{"formula": "Pb2(SO4)F2", "sg": "C2/c", "xc": "r²SCAN", "ratio of bulk modulus to shear modulus": 3.73, "longitudinal sound velocity [km/s]": 3.75, "shear wave velocity [km/s]": 1.67, "vm [km/s]": 1.88, "θD [K]": 230, "glass limit of κ_lat [W/mK]": 0.66}